Q: What does HSE06 give for an added Se atom (bonded to 2 Si at 2.09 to 2.24 Å with an angle of 96°; 4.2 Å into the amorphous Si3N4 from the interface) at an N dangling bond (backed by two Si) with Se in place of the N (charge 0; 4.2 Å into the amorphous Si3N4 from the interface) in a stack of SiO₂/Si₃N₄ (remark: one small model of the interface)?
A: The ground-state IAO charge of Se is -0.21 e.